Computed values

MoO2(acac)2 adsorbed on Mo(321) precovered with 1.2 acac per nm², 1.67 nm² cell, acac: acetylacetonate; optB88-vdW//rev-vdW-DF2 (remark: the same calculation in rev-vdW-DF2 missed its lab check on clean surfaces; an adsorbed state may be short-lived); ΔΔE_ads vs. clean surface (positive = weaker binding) 0.86 eV
N$_2$O* on Rh(111) at an acac precoverage of 1.9 nm⁻², 1.57 nm² cell, acac: acetylacetonate; rev-vdW-DF2 (remark: this method missed its lab check on clean surfaces; the clean surface's cell may differ in width); ΔΔE_ads vs. clean surface (positive = weaker binding) -0.04 eV
atomic N adsorbed on Ru(0001) precovered with 2.5 acac per nm², 1.59 nm² cell, acac: acetylacetonate; RPBE//rev-vdW-DF2 (remark: the same calculation in rev-vdW-DF2 missed its lab check on clean surfaces; the clean surface's cell may differ in width); ΔΔE_ads vs. clean surface (positive = weaker binding) 0.03 eV